tetragonal TiCrN2 in P4/mmm, neutral missing Cr atom, 32-atom supercell by GGA-PBE -> density of states within about 0.4 eV of the Fermi energy 0.392 states/eV per atom, near-EF spin polarization 12.81 %, total spin magnetic moment of the cell 18.12 μB, maximum local spin moment 2.111 μB
trigonal HfZr2N3 in P-3m1 by AM05 -> density of states within about 0.4 eV of the Fermi energy 0.295 states/eV per atom
trigonal Ti2CN in P-3m1, Hf incorporated on the Ti sublattice, Hf doping level: 25% by r2SCAN meta-GGA -> density of states within about 0.4 eV of the Fermi energy 0.311 states/eV per atom
hexagonal ZrMoN2 in P-6m2, B incorporated on the N sublattice, site fraction 1/18 by r2SCAN meta-GGA -> density of states within about 0.4 eV of the Fermi energy 0.460 states/eV per atom
tetragonal La2AuAgSb4 in P-4m2 by r2SCAN meta-GGA -> density of states within about 0.4 eV of the Fermi energy 0.255 states/eV per atom
trigonal HfMoN2 in P3m1, neutral missing N atom, 36-atom supercell by r2SCAN meta-GGA -> density of states within about 0.4 eV of the Fermi energy 0.419 states/eV per atom
hP12-WB2 in P63/mmc, neutral W vacancy, 48-atom cell by GGA-PBEsol -> density of states within about 0.4 eV of the Fermi energy 0.265 states/eV per atom
bcc In, substitutional Cd impurity, site fraction 1/32 by GGA-PBE (remark: doubtful) -> density of states within about 0.4 eV of the Fermi energy 0.491 states/eV per atom
ullmannite-type PdSbS in P213 by GGA-PBEsol -> density of states within about 0.4 eV of the Fermi energy 0.386 states/eV per atom
AgTaS3 in Cmcm, P substituting for S (4-fold site), 5.56% P by DFT-LDA (remark: doubtful) -> density of states within about 0.4 eV of the Fermi energy 0.152 states/eV per atom
orthorhombic Ta5Si3 in Fmmm by GGA-PBEsol -> density of states within about 0.4 eV of the Fermi energy 0.350 states/eV per atom
cubic PdCd3 in Pm-3m by GGA-PBEsol -> density of states within about 0.4 eV of the Fermi energy 0.321 states/eV per atom